Simulation summary

1. reduced-density amorphous InGaZnO₄ (ρ = 5.24 g cm⁻³), H atom (neighbours Ga at 1.67 Å (which has 3 O), Ga at 1.90 Å (2 O); nearest O at 2.66 and 2.75 Å) at an O vacancy holding one H (charge 0; as H on metal; the missing O was bonded to 2 Ga and 1 Zn; nearest metals Ga at 2.1 Å, Ga at 2.5 Å, Zn at 2.7 Å, Ga at 3.4 Å and In at 3.4 Å): HSE06 on r²SCAN geometries (remark: a learned potential made the glass; this form is never the stable one in HSE06) s-like net spin within the atom's PAW radius 0.011 electrons
2. In-Ga-Zn oxide (amorphous, 4:2:3 metal atomic ratio), In atom (neighbours O at 2.11, 2.13, 2.14 and 2.22 Å; nearest metal Ga at 3.14 Å; 1.69 Å from the defect) with the most spin in its sphere at an O vacancy with one H 3.5 Å away (charge 0; as H on metal; the missing O was bonded to 1 In, 1 Ga and 2 Zn; the metals nearest to the vacant site are In at 1.7 Å, In at 2.2 Å, In at 2.3 Å, Zn at 2.9 Å and Ga at 3.4 Å): HSE06 on r²SCAN geometries (remark: a learned potential made the glass; this form is never the stable one in HSE06) s-like net spin within the atom's PAW radius 0.086 electrons, atomic p spin population (PAW sphere) 0.076 electrons, atomic d spin population ρd within the PAW radius 0.010 electrons